First-principles data

The (110) surface of ScAsS in P4/nmm was studied in DFT-r2SCAN, where its vacuum work function equals 4.47 eV.
Within DFT-r2SCAN, a (10-12)-oriented hexagonal ScHfB4 surface in P6/mmm is found to have a vacuum work function of 3.97 eV.